Compound, Theory, Remark, Result
Ce(001) on YF3(001) (β-YF3 structure), r²SCAN+rVV10, this method failed a lab check: a work of adhesion's change between two substrates, work of separation 1.05 J/m²; adhesion energy W_ad (capped at twice the metal's surface energy) 1.05 J/m²; contact angle 106 deg
δ-NbN (100)/YF3 (010) junction, r²SCAN+rVV10, this method failed a lab check: work of separation, work of separation 0.53 J/m²